compound & system & method & remark & result \\
\hline
decomposition of surface-bound BF$_{2}$ to surface-bound BF and fluorine adatom on Ru(0001) & - & harmonic transition-state theory on rev-vdW-DF2 & this method missed its lab check on barriers & log10 of the forward rate constant in s⁻¹ (200 °C) 5.5; log10 of the forward rate constant in s⁻¹ (300 °C) 6.8; log10 of the forward rate constant in s⁻¹ (400 °C) 7.7; log10 of the backward rate constant in s⁻¹ (300 °C, per site at unit coverages) 8.0 \\
the reaction SiHOC(CH3)(CHC(CH3)(O))* → SiOC(CH3)(CHC(CH3)(O))* + H* on Mo(321) & - & harmonic transition-state theory on RPBE//rev-vdW-DF2 & - & log10 of the forward rate constant in s⁻¹ (200 °C) 13.0; log10 of the forward rate constant in s⁻¹ (300 °C) 13.1; log10 of the forward rate constant in s⁻¹ (400 °C) 13.1; log10 of the backward rate constant in s⁻¹ (300 °C, per site at unit coverages) 8.0 \\
HCO* → CH* + O* on Rh(111) already carrying 4.0 × 10¹⁴ C adatoms/cm² & slab area 1.01 × 10⁻¹⁴ cm² per cell & harmonic transition-state theory on r2SCAN+rVV10//rev-vdW-DF2 & the same calculation in rev-vdW-DF2 missed its lab check on clean surfaces' barriers; the layer rearranges into a higher form than its reference, and a lower one may exist; the slab's lower magnetic state isn't used & log10 of the forward rate constant in s⁻¹ (200 °C) -3.9; log10 of the forward rate constant in s⁻¹ (300 °C) -1.0; log10 of the forward rate constant in s⁻¹ (400 °C) 1.1; log10 of the backward rate constant in s⁻¹ (300 °C, per site at unit coverages) -1.5 \\
splitting of an adsorbed NCCN molecule into 2 CN adspecies on Ir(111) & - & harmonic transition-state theory on rev-vdW-DF2 & this method missed its lab check on barriers & log10 of the forward rate constant in s⁻¹ (200 °C) 4.8; log10 of the forward rate constant in s⁻¹ (300 °C) 6.2; log10 of the forward rate constant in s⁻¹ (400 °C) 7.1; log10 of the backward rate constant in s⁻¹ (300 °C, per site at unit coverages) 1.2 \\
SiI$_{2}$CH$_{3}$* dissociation to SiICH$_{3}$* + I* over the hexagonal MoSi$_{2}$(10-11) surface with Si termination & - & harmonic transition-state theory on optB88-vdW//rev-vdW-DF2 & the same calculation in rev-vdW-DF2 missed its lab check on barriers; the surface itself rearranges & log10 of the forward rate constant in s⁻¹ (200 °C) 11.2; log10 of the forward rate constant in s⁻¹ (300 °C) 11.5; log10 of the forward rate constant in s⁻¹ (400 °C) 11.7; log10 of the backward rate constant in s⁻¹ (300 °C, per site at unit coverages) 4.5 \\
SiHF$_{3}$* ⟶ SiF$_{3}$* + H* dissociation on the mixed Ru/Si-terminated (110) facet of RuSi (CsCl type) & - & harmonic transition-state theory on rev-vdW-DF2 & this method missed its lab check on barriers; a pose with a barely broken bond is lower; the path may rise further; it probably has a faster way to split; only an estimate, as no saddle converged & log10 of the forward rate constant in s⁻¹ (200 °C) 11.8; log10 of the forward rate constant in s⁻¹ (300 °C) 11.8; log10 of the forward rate constant in s⁻¹ (400 °C) 11.9 \\
SiBrI_ads → SiBr_ads + I_ads on silicon-terminated tetragonal WSi$_{2}$(112) & - & harmonic transition-state theory on optB88-vdW//rev-vdW-DF2 & the same calculation in rev-vdW-DF2 missed its lab check on barriers; the saddle is mainly another motion than the bond's breaking & log10 of the forward rate constant in s⁻¹ (200 °C) 11.5; log10 of the forward rate constant in s⁻¹ (300 °C) 11.6; log10 of the forward rate constant in s⁻¹ (400 °C) 11.7; log10 of the backward rate constant in s⁻¹ (300 °C, per site at unit coverages) 9.1 \\